With PBEsol on HSE06 geometries, we obtain for a Se-vacancy complex (Se_Si–V_Si) in diamond cubic Si [Fd3̄m] (charge +1, spin 1/2, about Cs symmetry, nucleus: Si with 3 Si at 2.36 to 2.48 Å, 3.68 Å from the atom with the most spin, mean of 2 alike) (remark: the isotropic part lacks core polarization) a ²⁹Si isotropic hyperfine coupling constant of -41.0 MHz and an axial component b of the ²⁹Si hyperfine tensor (A∥ = a + 2b) of -2.72 MHz.